Computed values

When barium metaniobate (BaNb2O6) (R3m, No. 160) is calculated with DFT (r2SCAN), the least principal strain coefficient in a field along the polar axis is 5.0 pC/N and the largest coupling of a shear thickness vibration is 92.5 %.
We ran DFT (r2SCAN) on BaSc3Te6 (barium scandium telluride) (C2/m, No. 12) and found that its energy of formation is -1.48 eV per atom.
When SrMg2Al2N4 (strontium magnesium aluminum nitride) (P4/m, No. 83) is calculated with hybrid DFT (HSE06), the electronic permittivity is 4.66, the lowest optical vibration at Γ is 46 cm⁻¹ and the highest vibration at Γ, with the longitudinal shift is 868 cm⁻¹.
When Li3PtGe2 (I41/amd) is calculated with DFT-PBEsol, the logarithmic mean energy of the phonons that couple is 13.8 meV, the London penetration depth without defects is 55 nm, the coherence length without defects is 772 nm and the product of λ and the phonons' mean square energy is 221 meV².